Calculated properties

r2SCAN+rVV10 run on KHBr₂ (I4/mcm), selenium on the bromine site (Se_Br), on 1 of 16 sublattice sites finished: net spin moment of the cell = 1 μB, largest spin moment on one atom = 0.140 μB
TM run on CsRbTe (P4/nmm), Sb substituting for Te, 1 in 8 finished: net spin moment of the cell = 1 μB
r2SCAN meta-GGA run on VOF₂ (P2₁/c), nitrogen on the oxygen site (N_O), on 1 of 8 sublattice sites finished: net spin moment of the cell = 7 μB, largest spin moment on one atom = 0.825 μB
DFT (PBEsol) run on Sr₂Fe₂OS₂F₂ (I4/mmm), neutral sulfur vacancy (V_S), 36-atom simulation cell (remark: doubtful) finished: net spin moment of the cell = 25.97 μB
DFT (PBEsol) run on Cd2Hg2Zn3Te7 (Cm), Bi substituting for Te (site 2 of 7), 1 in 21 (remark: doubtful: the moment doesn't fit the electron count, so bands are partly filled on this k-mesh) finished: net spin moment of the cell = 0.523 μB, largest spin moment on one atom = 0.079 μB
r2SCAN+D3(BJ)-ATM run on palmierite-type Ba₃Nb₂O₈ (R3̄m), bromine on the oxygen site (Br_O) (2-fold site), on 1 of 16 sublattice sites finished: net spin moment of the cell = 1 μB, largest spin moment on one atom = 0.411 μB
rev-vdW-DF2 run on M-YTaO₄, hydrogen on the oxygen site (H_O) (3-fold site), on 1 of 16 sublattice sites finished: net spin moment of the cell = 1 μB
DFT (PBEsol) run on Sb₄STe₅, arsenic on the tellurium site (As_Te) (site 3 of 3) in a sheet, on 1 of 10 sublattice sites (remark: doubtful) finished: net spin moment of the cell = 0.299 μB, largest spin moment on one atom = 0.056 μB
r2SCAN-L run on Rb₂TlInO₄ (P2/m), neutral rubidium vacancy (V_Rb) (site 2 of 2), 32-atom simulation cell finished: net spin moment of the cell = 1 μB, largest spin moment on one atom = 0.074 μB
SCAN+rVV10 run on ilmenite-type CaSnO₃, gallium on the tin site (Ga_Sn), 12.5% Ga-doped finished: net spin moment of the cell = 1 μB, largest spin moment on one atom = 0.107 μB
mTASK run on Cs₂NaAlF₆ (Fm3̄m), neutral fluorine vacancy (V_F), 40-atom simulation cell finished: net spin moment of the cell = 0.994 μB, largest spin moment on one atom = 0.095 μB
mBEEF run on hexagonal InGaO3 (P63/mmc), Ru substituting for Ga, 1 in 6 finished: net spin moment of the cell = 3.064 μB, largest spin moment on one atom = 2.296 μB
HSE03 run on infinite-layer LaNiO₂, chlorine on the oxygen site (Cl_O), on 1 of 16 sublattice sites finished: net spin moment of the cell = 0.000 μB, largest spin moment on one atom = 1.101 μB
MGGAC run on Hf₂TiSiO₈ (I4̄m2), indium on the silicon site (In_Si), on 1 of 4 sublattice sites finished: net spin moment of the cell = 1.003 μB, largest spin moment on one atom = 0.098 μB
PBEsol+SOC run on CaPuO₄ (R3̄m), neutral oxygen vacancy (V_O) (10-fold site), 24-atom simulation cell finished: net spin moment of the cell = 9.036 μB, largest spin moment on one atom = 2.855 μB, largest orbital moment on one atom, in size = 2.327 μB
PBEsol+SOC run on 15R-SiC, rhenium on the silicon site (Re_Si) (site 4 of 5), on 1 of 35 sublattice sites finished: net spin moment of the cell = 1.015 μB, largest spin moment on one atom = 0.701 μB, largest orbital moment on one atom, in size = 0.023 μB
DFT (PBEsol) run on MgCu₂P₂O₈ (P1), germanium on the phosphorus site (Ge_P) (site 2 of 2), on 1 of 8 sublattice sites finished: net spin moment of the cell = 1 μB, largest spin moment on one atom = 0.616 μB
r2SCAN meta-GGA run on chalcopyrite ZnSnP2 (I-42d), Co substituting for Sn, 1 in 8 finished: net spin moment of the cell = 0.997 μB, largest spin moment on one atom = 1.271 μB
SCAN+rVV10 run on Y₂VO₅ (C2/c), sulfur on the oxygen site (S_O) (site 2 of 5), on 1 of 20 sublattice sites finished: net spin moment of the cell = 4 μB, largest spin moment on one atom = 0.914 μB
DFT (PBEsol) run on ZnTe (F-43m), V substituting for Zn, 6.25% V finished: net spin moment of the cell = 3 μB, largest spin moment on one atom = 2.494 μB
DFT-LDA run on Al₂Ti₂GeO₉ (C2/m), nitrogen on the oxygen site (N_O) (site 1 of 7), on 1 of 18 sublattice sites finished: net spin moment of the cell = 1 μB, largest spin moment on one atom = 0.758 μB
r2SCAN+D4 run on Ag₂HgBr₄ (I4̄2m), selenium on the bromine site (Se_Br), on 1 of 20 sublattice sites finished: net spin moment of the cell = 1 μB, largest spin moment on one atom = 0.377 μB
WC run on KNiRhCl₆ (P312), neutral nickel antisite on the chlorine site (Ni_Cl), 27-atom simulation cell finished: net spin moment of the cell = 7 μB, largest spin moment on one atom = 1.416 μB
HSE06 hybrid DFT run on Zr₄V₂C₃N₃ (P3m1), nickel on the vanadium site (Ni_V) (next to 3 C and 3 N), on 1 of 6 sublattice sites (remark: doubtful: a missing or small moment may come from starting with too little spin, or none) finished: net spin moment of the cell = 0.040 μB, largest spin moment on one atom = 0.026 μB
DFT (PBEsol) run on orthorhombic SiSe₂ (Ibam), ruthenium on the silicon site (Ru_Si), on 1 of 12 sublattice sites finished: net spin moment of the cell = 2 μB, largest spin moment on one atom = 1.156 μB
DFT (PBEsol) run on ferroelectric orthorhombic HfO₂, magnesium on the hafnium site (Mg_Hf), on 1 of 8 sublattice sites finished: net spin moment of the cell = 2 μB, largest spin moment on one atom = 0.360 μB
SOGGA run on baddeleyite-type TiO₂ (P2₁/c), arsenic on the titanium site (As_Ti), 12.5% As-doped (remark: doubtful) finished: net spin moment of the cell = 0.377 μB, largest spin moment on one atom = 0.075 μB
BEEF-vdW run on CdCN₂ (R3̄m), chromium on the cadmium site (Cr_Cd), on 1 of 8 sublattice sites finished: net spin moment of the cell = 4.002 μB, largest spin moment on one atom = 3.608 μB
r2SCAN meta-GGA run on delafossite ScCuO2 (R-3m), Pb substituting for Sc, 1 in 13 finished: net spin moment of the cell = 1 μB, largest spin moment on one atom = 0.141 μB
DFT-LDA run on La2Zr2O7 (Fd-3m), Mn substituting for Zr, 1 in 8 finished: net spin moment of the cell = 3 μB, largest spin moment on one atom = 2.978 μB
r2SCAN meta-GGA run on Pb₃O₄ (Pbam), vanadium on the lead site (site 1 of 2), on 1 of 12 sublattice sites (remark: doubtful) finished: net spin moment of the cell = 0.500 μB, largest spin moment on one atom = 0.268 μB
r2SCAN meta-GGA run on bridgmanite (MgSiO3) (Pnma), Na substituting for Mg, 1 in 8 finished: net spin moment of the cell = 1 μB, largest spin moment on one atom = 0.101 μB